Simulation summary

hydroxylated α-cristobalite SiO2(101) (single silanols, 4.9 OH/nm²), O atom (in C3H9O3Si; bonded to H and O; accepting an H bond from O, donating an H bond to O) of the adsorbed product of the step O-SiMe3* + O3 → O-SiMe2(CH2-OOOH)* (earlier: SiMe3(NMe2) binds at O-H and loses NMe2 as HNMe2), coverage 0.61 per nm²; PBEsol ΔSCF on r²SCAN+rVV10 geometries (remark: its lab check passed, but had no case like this; the product may have lower forms; less sure, as electrons probably drifted into a level that the hole pulls down); core-level O 1s binding energy (from the vacuum level of the adsorbate-free surface, calibrated to one measured line): 539.68 eV; core-level O 1s binding-energy shift (relative to the substrate's own line): 1.74 eV